According to r2SCAN meta-GGA, rhombohedral B2 Ca1 Eu2 O6 (R-3m, No. 166) has a largest atomic moment of 6.81 μB, a magnetisation of 1.16 T and a lead of parallel spins over the best other order of 1 meV per magnetic atom.

According to r2SCAN meta-GGA, monoclinic O6 Pd1 Sr2 Te1 (P21/c, No. 14) has a largest atomic moment of 1.24 μB, a magnetisation of 0.00 T and a lead of parallel spins over the best other order of -42.3 meV per magnetic atom.

At the r2SCAN meta-GGA level, CrCl2 (P4/mbm) shows a largest atomic moment of 3.37 μB, a magnetisation of 0.00 T and a lead of parallel spins over the best other order of -19 meV per magnetic atom. Measurements on CrCl2 (Pnnm) find an ordered moment of 3.68 μB (for Cr, 4.2 K).

According to r2SCAN+U, orthorhombic Li1 Mn2 O4 (Pmc21, No. 26) (remark: the magnetic order is undecided) has a largest atomic moment of 3.32 μB, a magnetisation of 1.20 T and a lead of parallel spins over the best other order of 1 meV per magnetic atom.